First-principles data

We ran r2SCAN on the 237Np nuclear gamma resonance (NGR) spectrum of K2NpSnBr8 (P2/m) and found that its neptunium isomer shift referenced to NpAl2 is -1 mm/s.
We ran r2SCAN on the 237Np nuclear gamma resonance (NGR) spectrum of Na2AcNpO6 (P2_1/c) and found that its neptunium isomer shift referenced to NpAl2 is -83 mm/s, its Np quadrupole interaction eQV_zz is 23.81 mm/s, its principal component of the electric field gradient at the neptunium site is 12.2 ×10²¹ V/m² and its asymmetry parameter of the electric field gradient at Np is 0.63.
When the 237Np nuclear gamma resonance (NGR) spectrum of NpTaO4 (P2/c) is calculated with r2SCAN, the neptunium isomer shift referenced to NpAl2 is 29 mm/s.
When the 237Np nuclear gamma resonance (NGR) spectrum of ZnNpO4 (Cmmm) is calculated with r2SCAN, the neptunium isomer shift referenced to NpAl2 is -55 mm/s.
We ran r2SCAN on the 237Np Mössbauer spectrum of CdNpF6 (Fm-3m) and found that its neptunium isomer shift referenced to NpAl2 is -5 mm/s and its Np quadrupole interaction eQV_zz is 0.00 mm/s.
When the 237Np nuclear gamma resonance (NGR) spectrum of Np2H4S (R-3m) is calculated with r2SCAN, the neptunium isomer shift referenced to NpAl2 is 20 mm/s.
When the 237Np Mössbauer spectrum of Tl3UNp3S8 (R-3m) is calculated with r²SCAN+rVV10, the neptunium isomer shift referenced to NpAl2 is 19 mm/s.
We ran r2SCAN on the 237Np nuclear gamma resonance (NGR) spectrum of CsNaNpBr6 (P-31c) and found that its neptunium isomer shift referenced to NpAl2 is -2 mm/s.
We ran r²SCAN+rVV10 on the 237Np nuclear gamma resonance (NGR) spectrum of K3CeNp2Te6 (C2/m) and found that its neptunium isomer shift referenced to NpAl2 is 25 mm/s.
We ran r2SCAN on the 237Np Mössbauer spectrum of Rb3NpO4(OH)2·3H2O (C2/c) and found that its neptunium isomer shift referenced to NpAl2 is -77 mm/s, its Np quadrupole interaction eQV_zz is -132.74 mm/s, its principal component of the electric field gradient at the neptunium site is -67.8 ×10²¹ V/m² and its asymmetry parameter of the electric field gradient at Np is 0.37.
We ran r2SCAN on the 237Np nuclear gamma resonance (NGR) spectrum of RbIn2NpCl6 (R3) and found that its neptunium isomer shift referenced to NpAl2 is 29 mm/s.
When the 237Np nuclear gamma resonance (NGR) spectrum of Na4Np3TaN8 (R-3m) is calculated with r2SCAN, the neptunium isomer shift referenced to NpAl2 is -30 mm/s.